First-principles data

compound & space group & case & theory & result \\
\hline
Sc3Te2Se & P-3m1 & -3% uniaxial strain along [0001] & rev-vdW-DF2 & calculated band gap 0.00 eV \\
K$_{2}$TlVSe$_{4}$ & I$\bar{4}$2m & -2% uniaxial deformation along [001] & HSE06 hybrid DFT & lattice constant a 8.039 Å; lattice constant c 7.641 Å; density 4.368 g/cm³; mean distance to the nearest neighbour 2.631 Å; shortest distance from K to its first shell of neighbours 3.310 Å; longest distance from K to its first shell of neighbours 3.310 Å \\
CaAl$_{2}$Te$_{2}$Se$_{2}$ & Pnc2 & - & r2SCAN meta-GGA & calculated band gap 2.39 eV \\
SrPtGa$_{2}$Si & I4mm & - & r2SCAN meta-GGA & volume 19.8 Å³/atom \\